Computed values

| Formula | Theory | Remark | Enthalpy of reaction at 298 K [eV] |
|---|---|---|---|
| W(CO)$_6$/H$_2$ process for W, W(CO)$_6$(g) + 18 H$_2$(g) → W(s) + 6 CH$_4$(g) + 6 H$_2$O(g) | ωB97M-V with measured sublimation enthalpies | this method missed its lab check | -11.11 |